First-principles data

YAuAgIn (F-43m)
functional: HSE06
remark: doubtful: it includes the strain energy of another functional's geometry
ΔEf: -0.62 eV per atom

rhombohedral scandium indium gallium nitride (Sc5InGaN7) (R3m)
functional: MACE-MPA-0 (machine-learned potential)
ΔEf: -1.35 eV per atom

tetragonal intermetallic MgLa2Al(110) surface (P4/mmm), 10.7-Å-thick slab
functional: HSE06
calculated band gap: 0.00 eV

orthorhombic intermetallic Fe2Co(001) surface (Fmmm), 11.9-Å-thick slab
functional: r2SCAN
workfunction: 5.01 eV

tetragonal intermetallic Mg3VRh4(110) surface (P4/mmm), 10.8-Å-thick slab
functional: LDA
remark: doubtful: it includes the strain energy of another functional's geometry
surface energy σ: 2.10 J m⁻²

HfVS4 (P-3m1)
functional: HSE06+D3(BJ)
density of states within about 0.4 eV of the Fermi energy: 0.053 states/eV per atom
spin polarization near the Fermi level: 68.96 %
largest local spin magnetic moment μ_spin: 1.193 Bohr magnetons

rhombohedral lead cadmium telluride (Pb3CdTe4) (R-3m), (11-20) slab, 6.7-Å-thick slab
functional: PBEsol
electron affinity: 4.34 eV

In2PSb (P3m1), Se substituting for P, 1 in 9
functional: HSEsol
density of states within about 0.4 eV of the Fermi energy: 0.121 states/eV per atom

orthorhombic magnesium cadmium zinc oxide (Mg3CdZn2O6) (C222)
functional: HSE06
calculated max. energy gap near EF: 3.180 eV
calculated ε(lowest unoccupied) − ε(highest occupied): 3.180 eV

NiCuAl2 (R3m), (11-20) surface, 5.5 Å film
functional: r2SCAN
average nearest-neighbor distance: 2.393 Å
film thickness (nucleus to nucleus): 4.348 Å
shortest interatomic distance d_min: 2.303 Å

cristobalite-type PNO (I212121), As at the P position, on 1 of 12 sublattice sites
functional: vdW-DF-C09
remark: doubtful: it includes the strain energy of another functional's geometry
substitutional energy: 3.58 eV

monoclinic lead zirconium oxide (PbZrO3) (P21/c), neutral vacant O site (next to 3 Zr), supercell size: 40 atoms, reference: pure elements
functional: PBEsol
defect formation enthalpy ΔHf: 6.05 eV